| crystal | space group | case | functional | remark | result |
|---|---|---|---|---|---|
| interstitial O in a stack of monoclinic HfO2(010) between Mo(110) electrodes with 5.6 more O per nm² | - | 1.3 Å from the electrode's outer plane at interface 1, 9.4×10¹³ per cm² | LAK | one site in one model | Bader electron transfer from the defect to the electrode -0.99; net Bader charge of the O atom -1.25 e |
| Ni3Al | Pm-3m | F trapped at a vacancy of Ni, F next to 1 Al and 2 Ni, including the vacancy's formation, F taken from HF with release of H2, removed Ni referred to the pure element | PBEsol on rescaled r²SCAN geometries | not checked against measurements; run without spin, though r2SCAN would give the crystal moments | solution energy E_sol excluding zero-point energy 3.04 eV; zero-point-corrected dissolution energy (zero-point term from r²SCAN) 2.97 eV |
| decomposition of surface-bound CHCHCHC to surface-bound CCHCHC and hydrogen adatom on Mo(110) | - | - | r²SCAN+rVV10//rev-vdW-DF2 | not checked against measurements | surface reaction energy ΔE, each adsorbate in its own cell -0.38 eV |
| molybdenum at the Σ5 (310)[001] symmetric tilt grain boundary in fcc iridium | - | substituting on the most open Ir site, one solute atom per 0.94 nm² | DFT (r2SCAN) | this method missed its lab check | energy of the segregated solute minus that of the solute on a substitutional site in bulk Ir 0.21 eV |
| reaction Ru(dmbd)* → Ru* + dmbd* on Ru/Si-terminated CsCl-type RuSi(110) | - | dmbd: 2,3-dimethylbutadiene | optB88-vdW//rev-vdW-DF2 | the same calculation in rev-vdW-DF2 missed its lab check; the barrier may be too low, as DFT didn't follow the whole path; DFT didn't follow the whole path; the saddle is mainly another motion than the bond's breaking | E_a from the adsorbed reactant 1.91 eV |
| the reactant complex of the gas-phase ligand exchange RuOF4 + AlH3 → RuH(O)F3 + AlH2F | - | singlet | PBE0-D3(BJ)//ωB97X-D3(BJ) | not checked against measurements | ΔH(298 K) relative to separated reactants -44.8 kJ/mol |
| neutral Ca atom interacting with a neutral Ta atom in vacuum | - | lowest electronic state found, spin-unrestricted | scalar-relativistic MP2 | unlike r2SCAN's | N↑ − N↓ at 1.6 Å separation 1; N↑ − N↓ at 1.8 Å separation 1; N↑ − N↓ at 2 Å separation 1 |
| bare Pt(111) slab | - | one impact of a neutral 14.3 eV Xe atom, incident at 45° from the normal, on a line that passes 0.94 Å from Pt at the top and 1.90 Å from Pt at the top, slab at 0 K | r²SCAN molecular dynamics | not checked against measurements; one trajectory, not a mean | kinetic energy of the scattered Xe 7.52 eV; scattered Xe energy normalized to its incident energy 52.6 %; exit angle of the scattered Xe from the surface normal 55 degrees; total scattering angle of reflected Xe with respect to the incident beam direction 82 degrees |
| H2O(ads) → OH(ads) + H(ads) on Ru(0001) at a PhEt precoverage of 1.3 nm⁻² | - | 1.59 nm² cell, PhEt: ethylbenzene | rev-vdW-DF2 | this method missed its lab check on clean surfaces' barriers; the clean surface's cell may differ in width | ΔE_TS relative to the clean surface (gas-phase reference for both) -0.15 eV |
| amorphous SiO2 surface at a coverage of 4.1 OH per nm² | - | C atom (in a molecule with no bond to the surface; bonded to 2 H and 2 C; one of 2 alike) of intact adsorbed trimethyl(pyrrolidino)silane, coverage 0.69 per nm² | r²SCAN+rVV10 | one small patch, and a learned potential made the glass; the surface is metastable, as it has a lower form; at best metastable, as a reacted form is lower | C–H bond length 1.09 Å; length of the shortest carbon–carbon bond 1.53 Å; upper end of the C–C bond-length range 1.54 Å; vertical position with respect to the top non-H surface atom prior to adsorption -0.7 Å |
| monoclinic HfO2 | P2_1/c | O-site S (S_O), charge +1, spin 1/2, on the O site with 3 Hf at a mean 2.08 Å, about C1 symmetry, nucleus: S with 2 O at 2.35 to 2.58 Å and 4 Hf at 2.43 to 2.89 Å, part of the defect and with the most spin | hybrid DFT (HSE06) | this charge is never the stable one; the isotropic part lacks core polarization | smallest-magnitude principal value of the ³³S hyperfine tensor -31.7 MHz; ³³S A-tensor eigenvalue with the middle absolute value -32.3 MHz; largest-magnitude principal component of A(³³S) 146 MHz |
| ferroelectric LiNbO3 | R3c | Li-site Ce (Ce_Li) | r²SCAN with HSE06 band edges | not checked against measurements | ZPL energy for hole capture by the +2 charge state 3.17 eV; Franck–Condon relaxation energy on hole trapping by the +2 charge state 0.80 eV; mean phonon energy of the q → q + 1 hole-capture transition with q = +2 68 meV; S (Huang–Rhys, lower bound) for h⁺ capture at q = +2 11.9; crossing-point barrier for nonradiative multiphonon hole capture by the center in charge state +2 1.74 eV; 300 K emission peak width (FWHM) for capture of a VBM hole by the +2 charge state 0.59 eV |
| amorphous InGaZnO4 with a low mass density of 5.53 g cm⁻³ | - | O atom (bonded to 1 In and 2 Ga; 3.87 Å from the defect) at interstitial H (charge -1; as H on metal; nearest metals Ga at 1.7 Å, Ga at 2.0 Å, Zn at 2.9 Å, Ga at 2.9 Å and Ga at 3.4 Å) | HSE06 on r²SCAN geometries | such values missed their lab check; a learned potential made the glass; usually not the lowest form at this charge; includes a lasting rearrangement of the glass; the sign means little, as η is near 1 | ¹⁷O C_Q -3.85 MHz |
| amorphous In-Ga-O with In:Ga = 1:2 | - | O atom (bonded to 2 In and 1 Ga at 1.81 to 2.10 Å), defect-free, quenched sample 1 | r²SCAN with semicore states | such values missed their lab check; a learned potential made the glass | ¹⁷O C_Q 5.00 MHz |
| gaseous MoCl4Br | - | name: bromotetrachloromolybdenum | ωB97M-V without VV10//ωB97X-D3(BJ) | - | dipole moment μ 0.96 D |
| the gas-phase reaction Ru(dmpd)2 + Si(OH)4 → Ru(OSi(OH)3)(dmpd) + Hdmpd | - | second reactant: a molecular model of a silanol, in a model with no Si-H; surface modeled: silica; Hdmpd: 2,4-dimethyl-1,3-pentadiene, dmpd: 2,4-dimethylpentadienyl | transition-state theory with Eckart tunneling on ωB97M-V//ωB97X-D3(BJ) | not checked against measurements; part of the path wasn't followed, so the barrier may be higher | common logarithm of the high-pressure limiting rate coefficient in cm³ molecule⁻¹ s⁻¹ at 100 °C -24.0; common logarithm of the high-pressure limiting rate coefficient in cm³ molecule⁻¹ s⁻¹ at 200 °C -22.2; common logarithm of the high-pressure limiting rate coefficient in cm³ molecule⁻¹ s⁻¹ at 300 °C -21.1; common logarithm of the high-pressure limiting rate coefficient in cm³ molecule⁻¹ s⁻¹ at 400 °C -20.3 |
| F-covered monoclinic HfO2(-111), 18.3 F atoms/nm² | - | reaction Hf* + 4 F* + 4 Hacac(g) → Hf vacancy + Hf(acac)4(g) + 4 HF(g) at a top Hf atom (originally bonded to already come out onto the surface, 6.3 Å from its site, and has 6 F), in a rebuilt form of the surface, 1.31 nm² cell | rev-vdW-DF2//r²SCAN+rVV10 | r2SCAN+rVV10 missed its lab check on which materials etch; the surface has many rebuilt forms, and lower ones may exist; the surface is metastable, as it has a lower form | overall energy of reaction per atom etched 2.60 eV |
| Mg-doped polar orthorhombic Hf0.5Zr0.5O2 (Pca2₁) with Mg on 6.25% of cation sites and charge-compensating vacancies on 3.12% of O sites | - | stress-free, one quasi-random Hf15Zr15Mg2O62 cell | DFT (r2SCAN) | not checked against measurements | average high-frequency dielectric constant ε_∞ 4.72 |
| AlMe2Cl adsorbed on GaN(0001), with three Cl for every four top Ga atoms | - | coverage 0.95 per nm², reacted: split into AlCH3Cl2 (with Cl from the surface, unbound) and CH3 (on Ga), 1 Al-C bond opened | rev-vdW-DF2//r²SCAN+rVV10 | not checked against measurements; the slab has an unscreened polarization field; counts from the monomer, though the vapour can be largely dimers; other products may be lower | reactive chemisorption energy, gas-phase reference (negative = exothermic) -0.82 eV |
| a 5-layer stack of BN in Ab Ba Ac Cb Bc stacking | - | sites lettered from the bottom, anions in capitals | optB86b-vdW | not checked against measurements | atom-averaged electrostatic potential of layer 2 minus that of layer 1 (counting from the bottom) 26.0 mV; atom-averaged electrostatic potential of layer 3 minus that of layer 2 (counting from the bottom) 143.7 mV; atom-averaged electrostatic potential of layer 4 minus that of layer 3 (counting from the bottom) 142.9 mV; atom-averaged electrostatic potential of layer 5 minus that of layer 4 (counting from the bottom) -19.2 mV |
| amorphous mixed oxide of indium, gallium and zinc in the atomic proportions 1:3:6 | - | O atom (neighbours Ga at 1.86 Å (which has 4 O), Ga at 1.87 Å (3 O), Zn at 2.10 Å (5 O); 3.18 Å from the defect) at an O vacancy (charge +1; the missing O was bonded to 2 Ga and 1 Zn; nearest metals Ga at 1.7 Å, Zn at 2.6 Å, Zn at 3.1 Å, Ga at 3.2 Å and Zn at 3.5 Å) | HSE06 on r²SCAN geometries | a learned potential made the glass; this form is never the stable one in HSE06 | local s spin magnetization inside the PAW sphere 0.008 electrons; spin-up minus spin-down p occupancy of the atom's PAW sphere 0.042 electrons |
| rutile GeO2 | P4_2/mnm | W interstitial (W_i) | DFT (r2SCAN) | the spin is unsure; a lower state may be missing; the guest may have taken a host atom's site; this charge state isn't settled | m_loc(W), q = +5, PAW-sphere projection 0.82 μ_B |
| SiHN(CH3)2(ads) → SiN(CH3)2(ads) + H(ads) on hexagonal MoSi2(10-11) (Si termination) | - | - | harmonic transition-state theory on optB88-vdW//rev-vdW-DF2 | the same calculation in rev-vdW-DF2 missed its lab check on barriers | log10 of the forward rate coefficient in s⁻¹ at 200 °C 4.6; log10 of the forward rate coefficient in s⁻¹ at 300 °C 6.2; log10 of the forward rate coefficient in s⁻¹ at 400 °C 7.3; log10 of the reverse rate constant in s⁻¹ at 300 °C, per site at unit coverages 2.3 |
| amorphous In-Zn oxide (In:Zn = 1:1) | - | Zn atom (bonded to 5 O; to 4 O without the defect; 3.91 Å from the defect) at an O vacancy (charge 0; the missing O was bonded to 2 In and 1 Zn; nearest metals In at 1.7 Å, Zn at 1.7 Å, In at 1.8 Å, Zn at 3.4 Å and Zn at 3.5 Å) | LAK on r²SCAN geometries | such values missed their lab check; a learned potential made the glass | nuclear quadrupole coupling constant C_Q of ⁶⁷Zn -33.8 MHz |